First-principles data

With r2SCAN, we obtain for Ru2CuAl3 (space group P4/mmm) a ρ × λ parallel to the c axis of 23.01 10⁻¹⁶ Ω m².

Calculations on CoPtGe2Si2 (space group No. 166) (on the lattice of CoNiGe2Si2) with PBEsol yield a ρ × λ parallel to the c axis of 18.75 10⁻¹⁶ Ω m².

With r2SCAN, we obtain for Ag2GaAl2 (space group No. 164) (on the lattice of Pd2GaAl2) a ρ × λ parallel to the c axis of 16.41 10⁻¹⁶ Ω m².

With r2SCAN, we obtain for AgInAu2Sn2 (space group R3m) a ρ × λ parallel to the c axis of 15.18 10⁻¹⁶ Ω m².

With r2SCAN, we obtain for YCo3B2 (space group P6/mmm) a ρ × λ parallel to the c axis of 4.615 10⁻¹⁶ Ω m².

With PBEsol, we obtain for Sr2Rh3Zn (space group R-3m) (on the lattice of La2Rh3Zn) a ρ × λ parallel to the c axis of 64.08 10⁻¹⁶ Ω m².

Calculations on TiVGe (space group No. 139) with r2SCAN yield a ρ × λ parallel to the c axis of 15.47 10⁻¹⁶ Ω m² and a total-energy difference E − E_P4/nmm of 0.33 meV per atom.

Calculations on Au2InSn (space group No. 160) with r2SCAN yield a ρ × λ parallel to the c axis of 11.37 10⁻¹⁶ Ω m².

Calculations on WRuNi2 (space group No. 123) with r2SCAN yield a ρ × λ parallel to the c axis of 12.36 10⁻¹⁶ Ω m² and a total-energy difference E − E_I-4m2 of 12.64 meV per atom.

With PBEsol, we obtain for LaAu2AgZn2 (space group No. 164) (on the lattice of SrAu2AgZn2) a ρ × λ parallel to the c axis of 17.36 10⁻¹⁶ Ω m².

With r2SCAN, we obtain for Ba2SrGa2 (space group No. 164) a ρ × λ parallel to the c axis of 68.84 10⁻¹⁶ Ω m².

With PBEsol, we obtain for Y3TeS2 (space group No. 164) a ρ × λ parallel to the c axis of 20.99 10⁻¹⁶ Ω m².

With r2SCAN, we obtain for PdIn (space group No. 191) a ρ × λ parallel to the c axis of 6.923 10⁻¹⁶ Ω m² and a total-energy difference E − E_P213 of 23.01 meV per atom.

Calculations on LiPdH (space group No. 123) with r2SCAN yield a ρ × λ parallel to the c axis of 14.57 10⁻¹⁶ Ω m².

With r2SCAN, we obtain for Ti4CoSi (space group No. 97) a ρ × λ parallel to the c axis of 8.386 10⁻¹⁶ Ω m².

Calculations on CaCuGe (space group P-6m2) (on the lattice of SrCuGe) with r2SCAN (remark: doubtful: two programs disagree under PBEsol) yield a ρ × λ parallel to the c axis of 28.55 10⁻¹⁶ Ω m².

With r2SCAN, we obtain for Y3AgZn2 (space group No. 123) a ρ × λ parallel to the c axis of 16.52 10⁻¹⁶ Ω m².

Calculations on TaVB4 (space group No. 191) (1 + 1 superlattice) with r2SCAN yield a ρ × λ parallel to the c axis of 7.889 10⁻¹⁶ Ω m².

With r2SCAN, we obtain for Sc3Ru2Cu (space group No. 123) a ρ × λ parallel to the c axis of 11.75 10⁻¹⁶ Ω m².

With r2SCAN, we obtain for LaSb2B2N (space group No. 139) a ρ × λ parallel to the c axis of 52.68 10⁻¹⁶ Ω m².

Calculations on CaGe2Zn2 (space group I4/mmm) with PBEsol yield a ρ × λ parallel to the c axis of 18.01 10⁻¹⁶ Ω m².

Calculations on Ag5Al (space group P-62m) with r2SCAN yield a ρ × λ parallel to the c axis of 9.136 10⁻¹⁶ Ω m².

Calculations on IrB4 (space group No. 166) (on the lattice of NiB4) with r2SCAN yield a ρ × λ parallel to the c axis of 9.374 10⁻¹⁶ Ω m².

With r2SCAN, we obtain for BaRu2GeP (space group I4mm) a ρ × λ parallel to the c axis of 16.21 10⁻¹⁶ Ω m².

Calculations on GaBNSb (space group No. 156) (+3.6% biaxial strain in the (0001) plane, other dimensions held) with r2SCAN (remark: doubtful) yield a ρ × λ parallel to the c axis of 84.38 10⁻¹⁶ Ω m².

With r2SCAN, we obtain for Nb2Au (space group No. 129) a ρ × λ parallel to the c axis of 13.15 10⁻¹⁶ Ω m².

Calculations on SrMg5 (space group P6/mmm) with r2SCAN yield a ρ × λ parallel to the c axis of 13.24 10⁻¹⁶ Ω m².

Calculations on CaPtGe (space group No. 194) with PBEsol yield a ρ × λ parallel to the c axis of 12.30 10⁻¹⁶ Ω m².

Calculations on YAuZnAl2 (space group No. 107) (on the lattice of YCuZnAl2) with r2SCAN yield a ρ × λ parallel to the c axis of 14.06 10⁻¹⁶ Ω m².

Calculations on Ta2Ge (space group No. 140) with r2SCAN yield a ρ × λ parallel to the c axis of 10.66 10⁻¹⁶ Ω m².

Calculations on Au2AgPd2Sn (space group No. 115) (on the lattice of Au2AgIn2Sn) with r2SCAN yield a ρ × λ parallel to the c axis of 17.24 10⁻¹⁶ Ω m².

Calculations on CaRuPtSi2 (space group No. 119) with r2SCAN yield a ρ × λ parallel to the c axis of 14.09 10⁻¹⁶ Ω m².